First-principles data

## clean Ge(100)-p(2×2) buckled-dimer surface after addition of 1.6 HF per nm², recoil ejection of GeF from the surface, COM kick to GeF along the outward normal, E_recoil = 6.676 eV, 3 Ge-Ge bonds to slab, group's Ge at depth 1.68 Å from topmost atom, A_cell = 1.28 nm², T = 0 K, one run
r2SCAN molecular dynamics results
GeF height at 145.3 fs relative to its initial position: 3.52 Å
GeF height at 179.8 fs relative to its initial position: 4.01 Å
GeF height at 220.3 fs relative to its initial position: 4.52 Å